Simulation summary

compound, symmetry, case, method, remark, result
ZB GaAs, -, "Si–Si complex (Si_As–Si_Ga), charge 0, C3v symmetry, local vibrational mode: the highest of 4, shared by the defect's Si and Si", RPBE at r2SCAN's lattice, -, harmonic wavenumber for a supercell of 64 lattice sites with single-k-point sampling 465 1/cm
clean (0001) surface of ruthenium, -, "C atom (bonded to 3 H and N; one of 6 alike) of intact adsorbed Al(NMe2)3, coverage 0.99 × 10¹⁴ cm⁻²", r2SCAN ΔSCF on r2SCAN+rVV10 geometries, not checked against measurements, "core-level C 1s binding-energy shift (relative to C bonded to 3 H and N in gaseous Al(NMe2)3, after adding the adsorbate-free surface's work function) -0.55 eV; initial-state part of the C 1s shift (relative to C bonded to 3 H and N in gaseous Al(NMe2)3, after adding the adsorbate-free surface's work function) 1.84 eV; final-state (screening) part of the C 1s shift (relative to C bonded to 3 H and N in gaseous Al(NMe2)3, after adding the adsorbate-free surface's work function) -2.39 eV"
"substrate-free ZrO2 film 6 cation layers thick, cut parallel to the (-111) plane of the monoclinic P21/c crystal", -, "bare, doped with 1 Ge for Zr per 44 Å² cell, dopants in the second cation layer", one-shot HSE06 on r2SCAN+rVV10 orbitals and geometries, not checked against measurements; the k-mesh can miss a band edge, depth of the valence band maximum below the vacuum level of the face near the dopants 7.52 eV; IP (far surface) 7.60 eV; surface electron affinity on the side of the slab closer to the dopants 2.48 eV; EA (far face) 2.55 eV; theoretical bandgap (counting any surface states) 5.04 eV
amorphous phase of In-Ga-Zn-O with 1:1:2 cation stoichiometry, -, "Zn atom (bonded to 4 O at 1.83 to 2.21 Å), melt-quench model no. 1, without defects", HSE06 on r2SCAN geometries, such values missed their lab check; a learned potential made the glass, nuclear quadrupole coupling constant C_Q of ⁶⁷Zn -36.8 MHz
"stepped Si(001)-(2×1) with nonrebonded SB steps, H-terminated except at the reaction site", -, "reaction SiH3Cl(g) → SiH2Cl* + H* (dissociative adsorption) at two neighbouring atoms of a step's edge (bare Si and bare Si), A = 4.73 nm² per surface cell", transition-state theory on HSE06-D3(BJ)//r2SCAN+rVV10, r2SCAN+rVV10 missed its lab check on barriers; a spin crossing wasn't calculated; its electronic state is in doubt, log10 of the rate constant in s⁻¹ from the adsorbed state at 800 °C 11.7; log10 of the rate constant in s⁻¹ from the adsorbed state at 1000 °C 11.8
monoclinic ZrO2, P21/c, "vacancy on Zr's site, charge -4, no free-carrier scattering, 1e20 defects/cm³, axes a < b < c", r2SCAN + T-matrix and Boltzmann transport, this method missed its lab check on dopants that give free carriers; the defect's scattering is probably a little low; the change in the bonds probably reaches beyond the atoms calculated; the host's anharmonic force constants fit less well than usual; a lower structure may have been missed; this charge state may not be the stable one, lattice thermal conductivity along the a axis at room temperature 6.99 W/mK; lattice contribution to the thermal conductivity along [010] at room temperature 8.09 W/mK; lattice thermal conductivity κL along c* at room temperature 6.29 W/mK
"aqueous conversion of [Zr(C3H2O4)(OH)2(H2O)3] (distorted pentagonal bipyramidal, singlet, ligand bound by 2 carboxyl O) to [Zr(C3H2O4)(OH)2(H2O)2] (octahedral, singlet, ligand bound by 2 carboxyl O)", -, "balanced by liquid water; ligand, in any protonation state: malonate", r2SCAN-D4/SMD//B3LYP-D4 with no outer waters, not checked against measurements, standard Gibbs free energy change at 25 °C -7.3 kJ/mol
Ru/TiN/Ru junction in which hcp Ru(0001) electrodes sandwich 15 atomic planes of rock-salt TiN(111) with N termination, -, "layers given from bottom to top, coincidence supercell of 9:7:9 surface cells, strain ≤ 1.6%, close-packed directions rotated by 19° then 19° from one crystal to the next", DFT-r2SCAN, an idealized interface, interlayer spacing between the lower Ru and the TiN 1.77 angstrom; shortest Ru–N interatomic distance at the lower Ru/TiN interface 2.00 angstrom; shortest Ru–Ti interatomic distance at the lower Ru/TiN interface 2.83 angstrom
"Ne–Co pair (neutral atoms, isolated)", -, "lowest electronic state found, classical scattering, repulsive part of the potential, vs. center-of-mass energy", scalar-relativistic ωB97M-V, not checked against measurements, cross section for momentum transfer at an energy of 100 eV 2.53 Å²; cross section for momentum transfer at an energy of 300 eV 1.40 Å²; cross section for momentum transfer at an energy of 1000 eV 0.668 Å²; cross section for momentum transfer at an energy of 3000 eV 0.309 Å²
"SiHMe3 adsorbed on bare cubic TaN(100), distorted", -, associative (non-dissociative) adsorption at 0.65 nm⁻², rev-vdW-DF2, "the same calculation in r2SCAN+rVV10 missed its lab check; the thin slab distorts; the surface is metastable, as it has a lower form; at best metastable, as a reacted form is lower in r2SCAN+rVV10", E_ads (negative for stable adsorption) -0.72 eV
amorphous phase of In-Ga-Zn-O with 3:1:1 cation stoichiometry, -, "O atom (neighbours Ga at 1.83 Å (which has 4 O), Zn at 1.86 Å (4 O), In at 2.04 Å (5 O); 3.11 Å from the defect) at an O vacancy (charge 0; the missing O was bonded to 1 In and 3 Zn; nearest metals In at 1.2 Å, Zn at 2.0 Å, Zn at 2.4 Å, Zn at 2.8 Å and Zn at 3.3 Å)", DFT-r2SCAN, not checked against measurements; a learned potential made the glass; with the core hole its sign may differ, "O 1s binding energy shift without final-state effects, relative to the O average in the defect-free film -0.32 eV; O 1s binding energy shift in the initial-state approximation, relative to the same atom without the defect -0.71 eV"
F substituting for S in free-standing monolayer 2H-WS2, -, -, r2SCAN+rVV10, "a lower bound, as the guest's own compounds aren't counted; not checked against measurements", "formation energy of the neutral defect under W-rich conditions, with μ_F referenced to F2 gas -1.52 eV; formation energy of the neutral defect under S-rich conditions, with μ_F referenced to F2 gas -0.24 eV"
amorphous phase of In-Ga-Zn-O with 10:1:1 cation stoichiometry, -, "In atom (bonded to 6 O; 3.66 Å from the defect) at an O vacancy (charge +2; the missing O was bonded to 2 In, 1 Ga and 1 Zn; nearest metals Zn at 1.9 Å, In at 2.3 Å, In at 2.5 Å, Ga at 2.5 Å and Ga at 3.6 Å)", LAK on r2SCAN geometries, "such values missed their lab check, which had only other elements; a learned potential made the glass", ¹¹⁵In quadrupolar coupling constant C_Q -183 MHz
amorphous phase of In-Ga-Zn-O with 2:2:1 cation stoichiometry, -, "In atom (bonded to 5 O at 2.06 to 2.21 Å), melt-quench model no. 6, without defects", LAK on r2SCAN geometries, "such values missed their lab check, which had only other elements; a learned potential made the glass; the sign means little, as η is near 1", ¹¹⁵In quadrupolar coupling constant C_Q -205 MHz
transition state for conversion of SiBr4 and HI into SiBr3I and HBr by homogeneous vapor-phase protonolysis, -, on the singlet potential energy surface, ωB97X-D3(BJ), -, magnitude of ν_imag 641 1/cm; internuclear distance R(Br–I) of the additional bond between the two reactant fragments 3.28 angstrom; Br-I Mayer bond order (extra bond between the reactants) 0.14; total Hirshfeld charge of the reactant 1 fragment -0.25 e
α-cristobalite SiO2(101) with 4.9 Si-H per nm², -, "reaction MoOCl4 → MoOCl4* (with its Mo=O added across a bond of the surface's Si, which opens), 1.63 nm² cell, gas at 10 Pa", transition-state theory on ωB97M-V//r2SCAN+rVV10, r2SCAN+rVV10 missed its lab check on sticking probabilities; with estimated vibrations, log10 of the forward rate constant from the adsorbed state (s⁻¹) at 250 °C -6.0
"wurtzite-type AlN with scandium on 16.7% of the cation sites, filling adjoining basal planes sequentially", -, "stress-free conditions, Al40Sc8N48 computational cell, concerted polarization reversal of the whole cell via the layered hexagonal geometry", DFT (LDA), the same calculation in r2SCAN+rVV10 missed its lab check; real films switch at far lower fields, "intrinsic coercive field from the maximum slope of the switching path, forward 20.3 MV/cm; Ec,int from the path's maximum slope, backward direction 20.3 MV/cm"
Si-terminated IrSi(011) slab (axes b < a < c) carrying adsorbed SiF3, -, -, rev-vdW-DF2, -, smallest bond length between Si of the adsorbate and Ir of the surface 2.33 angstrom; F–Si bond length in the adsorbate 1.61 angstrom
reaction Ti(CH3CH(CH3)O)* + H* → Ti* + CH3CH(CH3)OH* on N/Ti-terminated TiN(100), -, -, rev-vdW-DF2, this method puts whole depositions too far uphill, "reaction energy relative to isolated adsorbed species, without coadsorbate interactions 1.39 eV"
amorphous phase of In-Ga-Zn-O with 2:1:2 cation stoichiometry, -, "O atom (bonded to 2 In, 1 Ga and 1 Zn at 2.01 to 2.20 Å), melt-quench model no. 2, without defects", HSE06 on r2SCAN geometries, such values missed their lab check; a learned potential made the glass, NQCC C_Q for ¹⁷O 1.83 MHz
SiO2/GaN system (polar GaN orientations), -, "O vacancy (charge 0; 1.2 Å into the amorphous SiO2 from the interface at the Ga face (0001) of GaN; nearest its centre are Si at 1.5 Å, Ga at 1.6 Å and O at 2.5 Å) in a stack", PBEsol on HSE06 geometries, atoms' shifts narrowly missed their lab check; one small model of the interface, change in initial-state N 1s binding energy caused by the defect at one atom 3.1 Å from its centre 0.01 eV; change in initial-state O 1s binding energy caused by the defect at one atom 3.1 Å from its centre 0.13 eV; change in initial-state N 1s binding energy caused by the defect at one atom 3.2 Å from its centre -0.08 eV; change in initial-state O 1s binding energy caused by the defect at one atom 3.5 Å from its centre 0.09 eV; change in initial-state Ga 2p binding energy caused by the defect at one atom 3.5 Å from its centre 0.01 eV; change in initial-state Ga 2p binding energy caused by the defect at one atom 3.6 Å from its centre -0.02 eV
Al/V co-doped tetragonal HfO2 (P42/nmc) with 3.12% Al and 3.12% V on the cation sites, -, "zero stress, one Hf30AlVO64 special quasirandom structure (SQS)", DFT (LDA), "not checked against measurements; the tetragonal cell is distorted, and is tetragonal only on average", shortest lattice parameter of the pseudocubic cell 5.000 angstrom; intermediate pseudocubic lattice constant 5.003 angstrom; largest of the three pseudocubic cell lengths 5.114 angstrom
CH3C(O)CHCCH2 on a ScSi(010) surface terminated by both Sc and Si atoms (indexed with c < a < b), -, -, RPBE//rev-vdW-DF2, the same calculation in rev-vdW-DF2 missed its lab check on binding energies; the program warned about an electronic state, harmonic Gibbs free energy of adsorption at 10 Pa and 200 °C -1.06 eV; harmonic Gibbs free energy of adsorption at 10 Pa and 300 °C -0.75 eV; harmonic Gibbs free energy of adsorption at 10 Pa and 400 °C -0.45 eV
an O vacancy near the interface of SiO2 on the polar faces of 4H-SiC, -, "1.7 Å into the amorphous SiO2 from interface 2, the C face, (000-1), of 4H-SiC against SiO2, at a site bonded to 2 Si", HISS, one site in one model; a metastable level in HSE06; the same calculation in HSE06 missed its lab check, "trap energy ET − EV for the +2/+1 transition, with EV of 4H-SiC 1.04 eV; trap energy ET − EV for the +1/0 transition, with EV of 4H-SiC 1.19 eV"